First-principles data

Crystal  Space group  System  Functional  Density of states within about 0.2 eV of the Fermi energy [states/eV per atom]
V5Mo2  C2/m  (100) surface, 13.4 Å film  hybrid DFT (HSE06)  0.725